DFT results

trigonal MnRu3Ga2 (P-3m1, no. 164) (on the lattice of MnNi3Ga2) was studied in HSE, where its density of states within about 0.2 eV of the Fermi level equals 0.423 states/eV per atom, its spin polarisation near the Fermi level equals 40.68 % and its largest spin moment on one atom equals 3.572 μB.
Ca2IrB (R3m) was studied in HSE, where its density of states within about 0.2 eV of the Fermi level equals 0.509 states/eV per atom.
Within r2SCAN+rVV10, trigonal TiMnTe4 (P-3m1, no. 164) (+0.75% shear strain between [11-20] and [0001]) is found to have a density of states within about 0.2 eV of the Fermi level of 0.489 states/eV per atom, a spin polarisation near the Fermi level of 53.42 %, a largest spin moment on one atom of 3.620 μB, an energy relative to the unstrained cell of 0.050 meV/atom and a shear stress of 0.083 GPa.
Within HSE, tetragonal MnPbAl2 (I4/mmm, no. 139) (on the lattice of MnGaAl2) is found to have a density of states within about 0.2 eV of the Fermi level of 0.280 states/eV per atom, a spin polarisation near the Fermi level of 8.35 % and a largest spin moment on one atom of 3.896 μB.